DFT results

1. SiHF2 on the (111) surface of rhodium: rev-vdW-DF2 d_min(Si–Rh), adsorbate Si to surface Rh 2.30 angstrom, largest F-Si bond length inside the adsorbate 1.63 angstrom, Si-H bond length of the adsorbed species 1.49 angstrom